First-principles data

| crystal | space group | case | theory | result |
|---|---|---|---|---|
| H3GaNF3 | Aem2 | +2.25% (010) biaxial strain, out-of-plane dimension fixed | r2SCAN meta-GGA | avg. NN distance r_NN 1.464 Å; shortest F–neighbor distance in the first coordination shell 1.853 Å; longest F–neighbour distance in the first coordination sphere 2.017 Å |
| Y3Ni2MnAl3 | P-62m | ↑↑↓ | DFT (PBEsol) | avg. NN distance r_NN 2.692 Å |